Task: estimate the PBEsol on HSE06 geometries result for a boron dopant on a carbon site complexed with a boron dopant on a carbon site in 3C-SiC (3C polytype, charge +1, spin 1/2, about Cs symmetry, nucleus: Si with 2 C at 1.83 to 1.84 Å and 2 B at 1.98 Å, 1.98 Å from the atom with the most spin) (remark: probably depends on the cell's size; the isotropic part lacks core polarization).
Answer: isotropic ²⁹Si hyperfine coupling a 2.36 MHz and axial ²⁹Si hyperfine coupling b (A∥ = a + 2b) 1.25 MHz

Q: What does DFT-HSE06 give for a substitutional gold dopant complexed with a substitutional gallium dopant in diamond cubic Si (charge 0, spin 1, about C3v symmetry, nucleus: Si with 3 Si at 2.34 to 2.37 Å and 1 Ga at 2.39 Å, 4.01 Å from the atom with the most spin, mean of 3 alike) (remark: the ground state is unsure; the isotropic part lacks core polarization)?
A: The isotropic ²⁹Si hyperfine coupling a is -6.51 MHz and the axial ²⁹Si hyperfine coupling b (A∥ = a + 2b) is -1.94 MHz.